{"formula": "BiAsSe3", "sg": "R3m, No. 160", "case": "ultrathin sheet, layer number N = 1", "xc": "r2SCAN+rVV10", "energy of cleavage [J m-2]": 0.32}
{"formula": "FrPbBi(010) slab", "sg": "Imm2, No. 44", "case": "10.8 Å thick layer", "xc": "HSE12", "theoretical bandgap [eV]": 1.09}
{"formula": "BaMg2Si2(100) slab", "sg": "I4/mmm, No. 139", "case": "11.5 Å thick layer", "xc": "HSE06", "theoretical bandgap [eV]": 0.00}
{"formula": "Sr5Se4Te", "sg": "I4/m", "case": "(100) surface, 14.9 Å film", "xc": "PBEsol", "valence band maximum below the vacuum level [eV]": 4.41}